Computed values

GFN1-xTB (tight binding) run on Ag₆Cu [R-3] finished: wavenumber of the lowest-lying optical phonon at the Brillouin zone centre (negative if imaginary) = 78.86 cm^-1
r²SCAN+rVV10 run on LiScTi₂O₆ [R3] finished: CBM effective mass = 1.64 mₑ